Simulation summary

Crystal & Symmetry & Case & Functional & Remark & Result \\
\hline
2H-aluminum nitride & - & B–Be complex (B$_{\mathrm{Al}}$–Be$_{\mathrm{Al}}$), charge 0, spin 1/2, about C1 symmetry, nucleus: Al with 4 N at 1.86 to 1.96 Å, 1.96 Å from the atom with the most spin & hybrid DFT (HSE06) & - & ²⁷Al nuclear quadrupole coupling constant (NQCC) 6.90 MHz; nuclear quadrupole coupling asymmetry η 0.53; integrated spin magnetization in the atom's Voronoi volume 0.001 electrons; s-orbital spin population in the atom's PAW sphere -0.003 electrons; integrated p spin density inside the atomic PAW sphere -0.005 electrons; atomic d spin population ρ$_d$ (PAW sphere) 0.003 electrons \\
bare, unpassivated NiSi(010) (space group No. 62, Pnma setting, b shortest) & - & C atom (in CH3; bonded to 3 H, and to Si of the surface) of reacted Pt(MeCp)Me3 (split into C2H6Pt (on Ni and Si), C6H7 (on Ni and Si) and CH3 (on Si)), coverage 0.89 per nm² & r2SCAN+rVV10 & the thin slab distorts; the surface is metastable, as it has a lower form; other products may be lower & min. C-H bond distance 1.09 Å; maximum bond distance r$_{max}$(C–H) 1.10 Å; adsorbate–substrate bond distance d(C–Si) 1.90 Å; height above the topmost non-hydrogen atom of the adsorbate-free surface 2.0 Å \\
molybdenum (Mo) & Im$\bar{3}$m, #229 & free-standing (111) nanofilm (thickness 1.18 nm), 13 atomic layers, with 5.8 N atoms/nm² adsorbed in an ordered layer on the top face, 300 K, current along [10-1] & DFT (r2SCAN) & not checked against measurements & ballistic-limit G/W 6.53 G₀/nm; ballistic Landauer conductance per cross-sectional area G/A 0.427 ×10¹⁵ S/m²; Sharvin conductance per unit area relative to the bulk value 0.371; relative conductivity σ/σ$_{bulk}$ (constant-τ approximation, same τ for both) 0.107; G$_{bal}$/G$_{bal}$,clean along the same crystal direction 0.900 \\
zincblende gallium arsenide & F$\bar{4}$3m, #216 & Se–Zn complex (Se$_{\mathrm{As}}$–Zn$_{\mathrm{Ga}}$), charge 0 & DFT (r2SCAN) & - & mean QTAIM charge q(As) of 3 atoms 3.1 Å from the centre of the defect -0.68 e; mean QTAIM charge q(Ga) of 3 atoms 3.2 Å from the centre of the defect 0.72 e; mean QTAIM charge q(Ga) of 2 atoms 4.2 Å from the centre of the defect 0.67 e; mean QTAIM charge q(Ga) of 3 atoms 5.0 Å from the centre of the defect 0.67 e; mean QTAIM charge q(As) of 3 atoms 5.1 Å from the centre of the defect -0.66 e \\
HfO2 & Pca21 & N on O's site next to N on O's site, charge +4, at a 4-fold site of O, C1 symmetry, local vibrational mode: the only one, mainly a stretch of N-N & HSE06 at r2SCAN's lattice & its lab check passed, but had no case like this & harmonic wavenumber ν̃ 2339 cm^-1 \\
gas-phase dissociative electron attachment e⁻ + GaCl2(hfac) → GaCl2⁻ + hfac & - & hfac: hexafluoroacetylacetonato & B2GP-PLYP-D3(BJ)//ωB97X-D3(BJ) & not checked against measurements & reaction threshold energy from thermochemistry at 0 K 1.62 eV \\
α-cristobalite SiO2(101) with 4.9 single silanols per nm² & - & C atom (in a molecule with no bond to the surface; bonded to 3 H and C; one of 3 alike) of intact adsorbed tBuOH, coverage 0.61 per nm² & r2SCAN ΔSCF on r2SCAN+rVV10 geometries & its lab check passed, but had no case like this & E$_B$(C 1s) (adsorbate-free surface E$_{vac}$ = 0, calibrated to one experimental line) 290.62 eV \\
(111) face of bare gold & - & ordered monolayer of the alkyne C12H5F17 (R-C≡CH → RCC* + ½ H2, R = 1H,1H,2H,2H-perfluorodecyl), 2.29 molecules per nm², 1 per cell & rev-vdW-DF2 & this kind of calculation missed its lab check; such tilts were far too large; without the herringbone reconstruction & angle between the chain axis and the surface normal 58 degrees \\